Computed values

- Ba3Rh2H12 (P-3m1): r2SCAN meta-GGA occupation n_5p per Ba atom 6.0, centre of gravity of the occupied Ba 5p states with respect to the top of the valence band -11.31 eV, occupation n_4d per Rh atom 8.4, centre of gravity of the occupied Rh 4d states with respect to the top of the valence band -1.03 eV, occupation n_1s per H atom 1.3, centre of gravity of the occupied H 1s states with respect to the top of the valence band -1.82 eV
- La2CuAu3Si4 (P-4m2): r2SCAN meta-GGA Fermi-level DOS projected onto La 5d orbitals (per eV per La atom) 0.49, Fermi-level DOS projected onto La 4f orbitals (per eV per La atom) 0.092, Fermi-level DOS projected onto Cu 3d orbitals (per eV per Cu atom) 0.13, Fermi-level DOS projected onto Au 5d orbitals (per eV per Au atom) 0.12, Fermi-level DOS projected onto Si 3p orbitals (per eV per Si atom) 0.32